Task: estimate the r2SCAN+rVV10 result for a single Co adatom on Al(110) (remark: this method missed its lab check on metal adatoms; the adatom is metastable, as it's lower once it enters or rearranges the surface).
Answer: adsorption energy relative to the free atom (negative = bound) -4.492 eV